DFT results

[TPSS] Ca2KCsP2 (space group P4mm): 50th-percentile optical transition energy = 4.022 eV
[LDA] PbMn2Cl6 (space group P-31m), +1% uniaxial strain along [0001]: max. atomic spin moment m_s = 4.255 Bohr magnetons, MAE per atom (> 0 for easy axis) = -0.050 meV/atom, MAE per unit volume (positive for easy-axis anisotropy) = -0.326 MJ/m³, M_orb for the most magnetic atomic species = 0.009 Bohr magnetons
[PET-OMat-S (machine-learned potential)] Co6PdPt5 (space group Immm), +1.6% (001) biaxial strain: cell volume per atom = 13.6 A^3/atom
[SOGGA] Hg4ZnSeTe4 (space group I-4m2), +2% biaxial strain in the (001) plane, other dimensions held: strain energy = 7.359 meV/atom, avg. in-plane stress (+ = tension) = 1.819 GPa
[r2SCAN] Ga4CdSb4Se (space group R3m): mass density = 5.504 g/cm^3, ⟨d_NN⟩ = 2.616 Å, lattice parameter a = 4.336 Å, lattice parameter c = 53.22 Å, ⟨d_NN⟩ (Ga site, 4-fold coordination) = 2.641 Å
[r2SCAN] GaPtTiLi (space group P4_2/mmc): density of states within about 0.4 eV of the Fermi energy = 0.458 states/eV per atom, ΔE relative to the F-43m configuration = 206.4 meV/atom
[r2SCAN+D3(BJ)] VBr3 (space group C2/m), no spin: calculated band gap = 0.00 eV
[r2SCAN] Ga3AgBa (space group I4mm): formation energy from the elements = -0.41 eV atom⁻¹
[HSE06] Y3As2 (space group R-3m): calculated band gap = 0.00 eV
[HSE06] CuRu5Nb4 (space group C2/m): density of states within about 0.2 eV of the Fermi energy = 0.293 states/eV per atom
[LDA] Fr2AsOF5 (space group I4mm) (remark: doubtful): hole effective mass (harmonic mean over directions) = 2.041 m_e
[rVV10] Mo2HfSe8 (space group P-3m1) (remark: doubtful: the gap is so narrow that the bands may be inverted): electron effective mass m* = 0.58 m_e
[PET-OMat-S (machine-learned potential)] Cd5TiSc4 (space group P4/mmm), -1% (110) biaxial strain: cell volume per atom = 21.3 A^3/atom
[PBEsol] RuGe4 (space group P3_121): density of states within about 0.4 eV of the Fermi energy = 0.422 states/eV per atom, Hill shear modulus = 40.53 GPa, E_VRH = 108.6 GPa, elastic modulus C11 = 146.9 GPa, elastic modulus C12 = 92.69 GPa, elastic modulus C13 = 84.63 GPa
[PBEsol] CoYCa (space group Cmcm), without spin polarization: density of states within about 0.4 eV of the Fermi energy = 1.247 states/eV per atom, E − E(FM start) = -0.78 meV per Co atom
[r2SCAN-L] InNaSbH (space group P6_3mc) (remark: doubtful: it includes the strain energy of another functional's geometry): formation energy from the elements = -0.27 eV atom⁻¹
[r2SCAN+D3(BJ)] C28H32HgO9 (space group C2): electron effective mass m* = 3.54 m_e
[AM05] α-cobalt metal (space group P6_3/mmc), up-down-up-down spin configuration: total magnetic moment per atom = 0.00 Bohr magnetons per atom; vs experiment: Co (P63/mmc): saturation moment per atom 1.72 μB (bulk)
[r2SCAN+rVV10] IrGa4Al (space group I4/mcm), -1.2% biaxial strain in the (001) plane (remark: doubtful: the average over energy may be far from the value at the Fermi level itself, and can even change the other way): density of states within about 0.4 eV of the Fermi energy = 0.355 states/eV per atom
[EAM (force field)] Ti2CuAl (space group Pmmm) (remark: doubtful: it relaxed to a cell whose proportions differ from the given one's by over 8%): cell volume per atom = 16.1 A^3/atom
[LDA+U] Zn3BeTeS3 (space group Ima2): electron effective mass m* = 0.26 m_e
[MACE-MPA-0 (machine-learned potential)] In3WV4 (space group P4/mmm): lowest ω_opt(Γ) (< 0 if imaginary) = 64.45 1/cm
[GFN1-xTB (tight binding)] wurtzite InAs (space group P63mc), -0.8% biaxial strain in the (10-10) plane: strain energy = 0.833 meV/atom, avg. in-plane stress (+ = tension) = -0.597 GPa
[BEEF-vdW] MoMnSc2O6 (space group R3): total magnetic moment per atom = 0.70 Bohr magnetons per atom
[vdW-DF2] Rb2Cu2STe (space group Amm2) (remark: doubtful: it includes the strain energy of another functional's geometry): formation energy from the elements = -0.80 eV atom⁻¹
[SevenNet-l3i5 (machine-learned potential)] cubic perovskite lanthanum aluminum oxide: formation energy from the elements = -3.31 eV atom⁻¹; vs experiment: La2Al2O6 (R-3c): formation enthalpy -3588 kJ/mol, or -3.7185 eV/atom (298 K)
[AM05] BeCd3S4 (space group I-42m): hole effective mass (harmonic mean over directions) = 0.384 m_e
[MVS] MnGa4 (space group Im-3m), -1% biaxial strain in the (110) plane (remark: not the ground state): total magnetic moment per atom = 0.16 Bohr magnetons per atom
[PET-OMAD-S (machine-learned potential)] PbRuLa3 (space group Pm-3m): B_0 = 51 GPa
[r2SCAN+rVV10] Bi2ZnO4 (space group C2/m) (remark: doubtful: it relaxed to a cell whose proportions differ from the given one's by over 8%): electron effective mass m* = 0.81 m_e
[PBEsol+DMFT] FeCoIn (space group P3m1): calculated band gap = 0.00 eV
[PBEsol] Al3InSbAs3 (space group Pmm2) (remark: without LO-TO splitting): highest Γ-point phonon frequency = 359 1/cm